PBE gives Zr2As2S (P63/mmc) an electron effective mass of 0.78 electron masses.
PBE gives a two-dimensional (2D) nanosheet of ordered GeS$_{0.5}$Se$_{0.5}$ (biaxial in-plane strain ε = +2%) (remark: doubtful) an electron effective mass of 0.22 electron masses.